[GGA-PBEsol] lattice diffusion of Ru in fcc Rh (remark: the same calculation in r2SCAN missed its lab check; not relaxed in its magnetic state): Em(Ru_Rh–V_Rh) = 2.41 eV